{"formula": "ordered PbS0.5Se0.5", "case": "two-dimensional (2D) nanosheet, +2% in-plane uniaxial strain perpendicular to the shortest lattice vector", "xc": "DFT (PBE)", "unit cell dimension a [angstrom]": 4.293, "b [angstrom]": 4.462, "mean NN distance [angstrom]": 2.760, "thickness between the outermost atoms [angstrom]": 2.807, "distance from sulfur to the closest atom in its first coordination shell [angstrom]": 2.700, "longest S bond length in the first coordination shell [angstrom]": 3.329}
{"formula": "ordered Al2Sn0.5Si0.5O5", "sg": "Amm2", "xc": "DFT (PBEsol)", "unit cell dimension a [angstrom]": 9.647, "b [angstrom]": 3.582, "c lattice constant [angstrom]": 9.399, "ρ [g/cc]": 4.241, "mean NN distance [angstrom]": 1.831}
{"formula": "HfSiO4", "sg": "Cmmm", "xc": "DFT (PBEsol)", "ρ [g/cc]": 7.373, "mean NN distance [angstrom]": 1.849, "unit cell dimension a [angstrom]": 6.334, "b [angstrom]": 6.516, "c lattice constant [angstrom]": 2.953, "mean distance between the hafnium site and the 6 closest atoms [angstrom]": 2.055, "measured": "HfSiO4 (hafnon, I41/amd): density 6.976 g/cm³ (X-ray)"}
{"formula": "TaMo", "sg": "P4/nmm", "xc": "DFT (PBEsol)", "remark": "doubtful: it includes the strain energy of another functional's geometry", "formation energy from the elements [eV atom⁻¹]": -0.12}
{"formula": "TiZn", "sg": "R-3m", "xc": "PW91", "density of states within about 0.4 eV of the Fermi energy [states/eV per atom]": 0.927, "ΔE relative to the CsCl-type structure [meV per atom]": 148.4, "Hill shear modulus [GPa]": 35.13, "Young's modulus (Voigt–Reuss–Hill average) [GPa]": 94.19, "polycrystalline transverse sound velocity [km s⁻¹]": 2.431, "ΘD (elastic) [K]": 323.8}
{"formula": "Sc2GaAlO6", "sg": "R3", "xc": "DFT-LDA", "remark": "doubtful", "me* [mₑ]": 1.31}
{"formula": "BaVO2S", "sg": "Pmm2", "xc": "DFT (PBEsol)", "longest S bond length in the first coordination shell [angstrom]": 2.342}
{"formula": "ordered AlP0.5As0.5", "sg": "R-3m", "case": "+2% biaxial strain parallel to (0001), zero out-of-plane strain", "xc": "r2SCAN meta-GGA", "density of states within about 0.2 eV of the Fermi energy [states/eV per atom]": 0.331, "average Fermi velocity [10⁵ m/s]": 6.599}